Computed values

ZrV2O6 (Cm) was studied in HSEsol (remark: the magnetic order is undecided), where its total magnetic moment per atom equals 0.22 Bohr magnetons per atom.
orthorhombic Cu3K2S5U (Cmcm) was studied in r2SCAN+rVV10 (remark: the magnetic order is undecided), where its total magnetic moment per atom equals 0.00 Bohr magnetons per atom.